Computed values

r2SCAN gives the (110) surface of WMn2B4 in Immm a work function of 4.73 eV. Boltzmann equation in the hybrid HSE06 predicts that Mg3ZnTe4 in No. 215 has a share of the lattice thermal conductivity that is tunnelling between modes at 300 K by the Boltzmann equation in HSE06 of 1.04 %, a ratio of the best direction's lattice thermal conductivity to the worst's at 300 K by the Boltzmann equation in HSE06 of 1.00, a lattice thermal conductivity in its worst direction at 300 K by the Boltzmann equation in HSE06 of 11.39 W/(m K), a mean width of the phonons, as a share of their frequency, at 300 K by the Boltzmann equation in HSE06 of 0.94 %, a mean lattice thermal conductivity at 300 K by the Boltzmann equation in HSE06 of 11.39 W/(m K) and a mean lattice thermal conductivity in HSE06 at 300 K in grains of 20 nm of 2.31 W/(m K). r2SCAN gives the (10-1) surface of Pd5Se4 in P21/c a surface energy of 0.72 J/m². r2SCAN predicts that TiV2C2 in No. 166 has a formation energy of -0.74 eV per atom. r2SCAN+rVV10 gives the (11-21) surface of hexagonal Pd2Ge in P-62m a surface energy of 1.57 J/m². r2SCAN+D4 gives the (0001) surface of Tb2NCl2 in P-3m1 a surface energy of 0.10 J/m². Boltzmann equation in PET-MAD, on a structure that the potential relaxed and DFT didn't predicts that hexagonal Li2O2 in P63/mmc (temperature: 300) has a mean lattice thermal conductivity at 300 K by the Boltzmann equation in a learned potential of 7.54 W/(m K), a lattice thermal conductivity in its best direction at 300 K by the Boltzmann equation in a learned potential of 8.12 W/(m K), a lattice thermal conductivity in its worst direction at 300 K by the Boltzmann equation in a learned potential of 6.38 W/(m K), a ratio of the best direction's lattice thermal conductivity to the worst's at 300 K by the Boltzmann equation in a learned potential of 1.27, a mean lattice thermal conductivity with one isotope of each element at 300 K by the Boltzmann equation in a learned potential of 7.64 W/(m K) and a mean width of the phonons, as a share of their frequency, at 300 K by the Boltzmann equation in a learned potential of 3.78 %. r2SCAN predicts that Au2Cd3In(01-12) surface in No. 156 (remark: perhaps lowered by a distortion) has a surface energy of 0.52 J/m². G0W0 with the Bethe-Salpeter equation (from r2SCAN) predicts that Bi2TiO5 in Cmc21 has a calculated optical gap by G0W0 and the Bethe-Salpeter equation of 4.10 eV, an energy of the lowest direct exciton by G0W0 and the Bethe-Salpeter equation of 4.10 eV and a calculated binding energy of the exciton that the optical gap counts of 0.24 eV. r2SCAN predicts that interstitial O (O_i) in Ca4Au in No. 12 has a binding energy of one added O atom of 5.84 eV, a volume that one added O atom takes up of -7.2 Å³ and a change of the cell's net moment with one O atom added of 0.00 μB. r2SCAN+U predicts that Li4Ti5V3O16 in No. 8 has a formation energy of -2.90 eV per atom. r2SCAN gives Zr4CoAg in No. 123 a volume of 20.0 Å³ per atom.